Computed values

Within HISS, orthorhombic IrCoZn<sub>6</sub> (Pmm2) is found to have an average volume per atom of 13.2 Å3/atom.
cubic Ni<sub>2</sub>CoPb (F-43m) was studied in DFT (r2SCAN) (remark: doubtful), where its average volume per atom equals 13.8 Å3/atom.